Formula & Symmetry & System & Method & Remark & Result \\
\hline
alpha-PdCl$_{2}$(110) & - & reaction Pd(OH)2* → Pd vacancy + Pd(OH)2(g) at a top Pd atom (originally bonded to 4 Cl), A = 1.55 nm² per surface cell & HSE06-D3(BJ)//r²SCAN+rVV10 & not checked against measurements & desorption energy of the etching product 5.52 eV \\
TaF$_{5}$(ads) → TaF$_{4}$(ads) + F(ads) on Al$_{3}$Ta(110) (Al termination, I precoverage 2.9 nm⁻²) & - & lateral cell area: 1.4 nm² & harmonic transition-state theory on RPBE//rev-vdW-DF2 & - & log10 of the reverse rate constant in s⁻¹ at 300 °C, per site at unit coverages 9.3; log₁₀ of the reaction probability per gas-surface collision at 300 °C, without blocking by the layer -0.7 \\
clean Ta(110) surface & - & C atom (bonded to O and Mo; one of 2 alike) of intact adsorbed Mo(CO)6, adsorbed at an areal density of 0.81/nm² & PBEsol ΔSCF on r²SCAN+rVV10 geometries & its lab check passed, but had no case like this & C 1s BE (vs. E$_{F}$, one-point calibration to experiment) 285.81 eV \\
acetylacetone (enol) adsorbed on GaN(10-10), with one NH2 on each top Ga and one H on each top N & - & coverage 1.01 × 10¹⁴ cm⁻², molecular state & RPBE-D3//r²SCAN+rVV10 & not checked against measurements; at best metastable, as a reacted form is lower in r2SCAN+rVV10 & adsorption energy (negative if bound) -0.52 eV \\
α-cristobalite SiO$_{2}$(101) with OSiMe3 and OH coverages of 2.4 and 2.4 nm⁻² & - & Si atom (in F2Si; bonded to 2 F, and to C and Si of the surface) of reacted SiF2 (turned into CH3F2Si (with CH3 from the slab, on Si)), adsorbed at an areal density of 0.61/nm² & r²SCAN ΔSCF on r²SCAN+rVV10 geometries & its lab check passed, but had no case like this; one of several forms of this termination; other products may be lower & E$_{B}$(Si 2p3/2) (adsorbate-free surface E$_{vac}$ = 0, calibrated to one experimental line) 106.98 eV; silicon 2p3/2 core-electron binding energy shift (ΔCEBE) from the same level in the substrate -0.87 eV; initial-state part of BE(Si 2p3/2) − BE(substrate Si 2p3/2) -0.67 eV; final-state contribution to the Si 2p3/2 core-level shift relative to the substrate peak -0.20 eV \\
Al(CH3)3F adsorbed on Al-terminated D023-ZrAl3(110) & - & - & rev-vdW-DF2 & - & total net Bader charge summed over the adsorbate atoms -0.97 e; adsorbate-induced work function change, one adsorbate per 1.47 nm² 0.05 eV; highest harmonic wavenumber of the adsorbate 2997 1/cm \\
gas-phase reaction Ti(N(CH3)2)4 + cyclo[NHSiH2NHSiH2] → Ti(NHSiH2NHSiH2N(CH3)2)(N(CH3)2)3 & - & second reactant: a molecular model of a silazane ring of two Si; surface modeled: silicon nitride & r²SCAN-D4//ωB97X-D3(BJ) & not checked against measurements; a structure keeps a stray imaginary mode & Δ$_{r}$H(298 K) -116.6 kJ mol⁻¹ \\
amorphous mixed oxide of indium, gallium and zinc in the atomic proportions 1:1:2 & - & O atom (bonded to 2 In and 1 Zn; 3.17 Å from the defect) at an O vacancy holding one H (charge +1; as H on metal; the missing O was bonded to 1 Ga and 2 Zn; nearest metals Ga at 1.9 Å, Zn at 1.9 Å, Zn at 2.5 Å, Ga at 3.3 Å and Zn at 3.4 Å) & HSE06 on r²SCAN geometries & such values missed their lab check; a learned potential made the glass & ¹⁷O C_Q 5.64 MHz \\
Ta2AlC & P63/mmc & F trapped at a vacancy of C, F next to 3 Ta and 3 Al & PBEsol on rescaled r²SCAN geometries & not checked against measurements; a site further from the vacancy may bind it more & interstitial F–vacancy binding energy without zero-point correction (positive = attractive) -0.78 eV; zero-point-corrected vacancy binding energy E$_{bind}$ of interstitial F (ZPE from r2SCAN, positive when binding is favorable) -0.81 eV \\
w-aluminum nitride & - & Zr–Ca complex (Zr$_{Al}$–Ca$_{Al}$), ground-state structure at each charge state q & HSE06 & not checked against measurements & Ω$_{rel}$ for q = -1 with E$_{F}$ at the valence-band maximum 21.9 Å^3; relaxation volume at charge -1, Fermi level at the bottom of the conduction band 14.9 Å^3; dE_f/dε_∥ ((001) biaxial strain, tension positive, charge state -1, E$_{F}$ = E$_{VBM}$) -689 meV/%; strain derivative of the defect formation energy for uniaxial stress along [100] (tensile strain positive), charge state -1, E$_{F}$ at the VBM, minimum over defect orientations -264 meV/%; upper limit over orientations of the formation energy vs. tensile strain slope, uniaxial stress along [100], charge -1, Fermi energy at the valence band edge -235 meV/% \\
cubic La2O3 & Ia-3 & interstitial Cu & r²SCAN with HSE06 band edges & a lower state may be missing; the carriers may be the host's own; a further charge may be stable & highest stable charge q 3 e; lower limit of the stable charge states -1 e \\
Mo(PhMe)2 adsorbed on Mo(110) precovered with 9.1 CO per nm² & - & lateral cell area: 1.75 nm² & optB88-vdW//rev-vdW-DF2 & the same calculation in rev-vdW-DF2 missed its lab check on clean surfaces & adsorption energy E$_{ads}$ (negative = bound) -1.94 eV; coverage-induced change in adsorption energy from the clean surface (positive if weaker) 0.00 eV \\
the reaction Ti(CH3)Cl3* → Ti(CH2)Cl3* + H* on Al-terminated γ-TiAl(110) precovered with 8.8 Cl per nm² & - & 1.37 nm² cell & harmonic transition-state theory on optB88-vdW//rev-vdW-DF2 & the same calculation in rev-vdW-DF2 missed its lab check on clean surfaces' barriers; the layer has a lower arrangement that the search missed; the surface itself rearranges; counts from the reactant's rearranged layer; the search may have missed a lower arrangement of the layer; may include a further rebuilding of the surface; the layer is metastable; may be too fast, as any rise to the separated fragments isn't counted & log₁₀ of the reaction probability per gas-surface collision at 300 °C, without blocking by the layer -10.3 \\
low-density amorphous InGaZnO$_{4}$ (5.53 g/cm³) & - & O atom (of a hydroxyl; neighbours Zn at 2.05 Å (which has 4 O), In at 2.16 Å (6 O), In at 2.57 Å (6 O); H at 0.968 Å; 0.97 Å from the defect) at interstitial H (charge +1; as a hydroxyl; nearest metals Zn at 2.4 Å, In at 2.6 Å, In at 2.7 Å, Ga at 2.9 Å and In at 3.4 Å) & LAK with a full core hole on r²SCAN geometries & such values missed their lab check; a learned potential made the glass; includes a lasting rearrangement of the glass & O K-edge NEXAFS onset shift referenced to the same atom without the defect 1.94 eV; O K-edge NEXAFS centroid shift referenced to the same atom without the defect 1.10 eV \\
TiN(111), with a full layer of O in the places of the next N, and H on one O in three & - & C atom (in CHF2; bonded to H and 2 F, and to O of the surface) of reacted CF2 (turned into CHF2 (with H from the slab, on O)), coverage 1.08 per nm² & r²SCAN on r²SCAN+rVV10 geometries & an idealized termination; other products may be lower & ground-state QTAIM charge of C 1.75 e; Bader charge on core-ionised C, counting the hole's positive charge 0.65 e; number of electrons gained by the adsorbate on core-hole formation from Bader analysis, which overestimates the charge transfer 0.98 \\
t-phase Hf$_{0.5}$Zr$_{0.5}$O$_{2}$ (space group P42/nmc) with 3.12 cation% Ba and 6.25 cation% Ta & - & fully relaxed, single Zr$_{15}$Hf$_{14}$Ta$_{2}$BaO$_{64}$ SQS & LDA & the same calculation in r2SCAN+rVV10 missed its lab check; the tetragonal cell is distorted, and is tetragonal only on average & ΔE relative to the polar Pca2_1 phase 25.9 meV per formula unit \\